Simulation summary

Crystal; Symmetry; Case; Functional; Remark; Result
CaAlAsO; #186; neutral Ar(i), 32-atom cell, chemical potentials of the pure elements; HSE06; doubtful: it includes the strain energy of another functional's geometry; formation energy E_f 4.09 eV
Ba5Ca(010) surface; #38; 6.4 Å thick layer; r²SCAN+SOC; -; calculated band gap E_g 0.00 eV
US2O9; P-1; N substituting for O (site 2 of 9), 5.56% N; LDA+U; -; "net spin magnetisation per cell 1 μ_B; highest spin magnetic moment among all atomic sites 0.748 μ_B"
KCuH2; #122; Zn(Cu), site fraction 1/8; r2SCAN; -; "length of lattice vector a 5.393 Å; unit-cell parameter c 7.568 Å; average bond length at the dopant site (4 nearest neighbors) 1.718 Å; relative variation of the volume per atom 3.204 %"
Y4Al4O11; #6; Zr(Y) (site 1 of 4), site fraction 1/8; PBEsol; -; "net spin magnetisation per cell 1 μ_B; highest spin magnetic moment among all atomic sites 0.455 μ_B"
B19 MoPt(110) surface; -; 7.0 Å thick layer; PBEsol; -; γ_surf 3.11 J/m2
Ni3C; R-3c; F substituting for C, 1 in 8; r2SCAN; -; substitution energy E_sub 0.48 eV
BaMg6Al2; #123; Au(Mg) (14-fold site), x_Au = 2.08%; r²SCAN+SOC; -; mean density of states in a window of roughly ±0.4 eV centred on E_F 0.409 states/eV per atom